Computed values

When Na3Ag3O2I2 (space group P-4m2) (+2% biaxial strain in the (001) plane) is calculated with PBE0, the calculated energy gap is 2.4 eV.